With LAK on r2SCAN geometries, we obtain for an O atom (bonded to 2 In and 1 Zn; to 2 In and 2 Zn without the defect; 3.62 Å from the defect) at interstitial H (charge +1; as a hydroxyl; nearest metals Zn at 2.4 Å, Zn at 2.6 Å, In at 2.7 Å, Ga at 3.0 Å and In at 3.0 Å) in amorphous InGaZnO4 quenched at 270 K/ps (remark: such values missed their lab check; a learned potential made the glass; includes a lasting rearrangement of the glass) a ¹⁷O quadrupole coupling constant (C_Q) of 4.72 MHz.